Ir incorporated on the Sr sublattice in B1 SrO (1-in-27 replacement) was studied in DFT (PBEsol), where its M_tot per cell equals 1 μ_B and its largest local magnetic moment (spin contribution) equals 0.727 μ_B.

The (001) surface plane of orthorhombic LaIrGe2 (lanthanum iridium germanide) in Cmcm (d_slab = 6.6 Å) was studied in r2SCAN meta-GGA, where its surface energy equals 1.1 J m⁻².